Y6Ga3O2 (#139)
functional: HSE06
bulk modulus: 76 GPa

Co4AgNi (#187)
functional: MACE-MPA-0 (machine-learned potential)
bulk modulus: 159 GPa

Cu2Ga2SeTe3 (Amm2)
functional: PET-MAD-S 1.6 (machine-learned potential)
bulk modulus: 53 GPa

KAuSe2 (#127)
functional: SevenNet-0 (machine-learned potential)
bulk modulus: 13 GPa

Zn8SeTe7 (Pmm2)
functional: PBEsol
bulk modulus: 52 GPa

Ge7STe6 (#166)
functional: PET-OMAD-S (machine-learned potential)
bulk modulus: 54 GPa

BeHgCuS3 (Imm2)
functional: MACE-MPA-0 (machine-learned potential)
bulk modulus: 66 GPa

CoNi2Al3 (#123)
functional: r2SCAN
bulk modulus: 184 GPa

CsPH (#12)
functional: PBEsol
bulk modulus: 12 GPa

MnSn2TaO8 (Immm)
functional: PBEsol
bulk modulus: 188 GPa

TaV7 (#139)
functional: r2SCAN
bulk modulus: 192 GPa

PdIn (#221)
functional: HSE06
bulk modulus: 128 GPa

Ni2InCuSn4 (#164)
functional: HSE06
bulk modulus: 84 GPa

PdAgF4 (C2/m)
functional: PBEsol
bulk modulus: 68 GPa

Nb3Ta2Mo2 (#166)
functional: HSE06
bulk modulus: 213 GPa

Ni5PbGe (#123)
functional: PBEsol
bulk modulus: 171 GPa